Calculations on the reaction Hf(CH3O)(MeCp)2(NH2)* + H* → Hf(MeCp)2(NH2)* + CH3OH* on Hf/N-terminated HfN(100) with harmonic transition-state theory on RPBE//rev-vdW-DF2 (remark: the barrier may be too low, as DFT didn't follow the whole path; the barrier may be far too high, as the path may not begin at the reactant's lowest pose) yield a log10 of the forward rate constant in s⁻¹ (200 °C, per site at unit coverages) of -19.0, a log10 of the forward rate constant in s⁻¹ (300 °C, per site at unit coverages) of -13.3, a log10 of the forward rate constant in s⁻¹ (400 °C, per site at unit coverages) of -9.3 and a log10 of the backward rate constant in s⁻¹ (300 °C, per site at unit coverages) of 2.5.